We ran DFT-PBEsol on the (100) surface of ordered AgCl₀.₅Br₀.₅ (space group Fmm2) (5.6-Å-thick slab) and found that its ionization energy is 5.92 eV. When the (112̄0) surface of ordered Cd₀.₂Zn₀.₈S₀.₄Se₀.₆ (space group R3m) (6.0-Å-thick slab) is calculated with DFT-PBEsol, the ionization energy is 5.78 eV. When the (001) surface of WTiO₄ (space group P2₁) (15.2-Å-thick slab) is calculated with DFT-PBEsol, the ionization energy is 6.01 eV. We ran hybrid DFT (HSE06) on the (110) surface of Cu2CdSiS2Se2 (space group Fmm2) (5.5 Å film) and found that its ionization energy is 6.47 eV. When the (100) surface of BaAg₂HfSe₄ (space group I222) (10.0-Å-thick slab) is calculated with SCAN, the ionization energy is 5.78 eV. When the (010) surface of B₄PAs₂Sb (space group Cm) (3.4-Å-thick slab) is calculated with PBEsol+D3(BJ), the ionization energy is 5.33 eV. When the (100) surface of In₃GaAl₂N₆ (space group C2) (14.9-Å-thick slab) is calculated with r²SCAN+D3(BJ), the ionization energy is 5.39 eV. When the (112̄0) surface of NaMgCuF₆ (space group P312) (7.7-Å-thick slab) is calculated with r²SCAN+rVV10 (remark: doubtful: the run may have ended in a false, metastable or unconverged electronic or spin state), the ionization energy is 8.70 eV.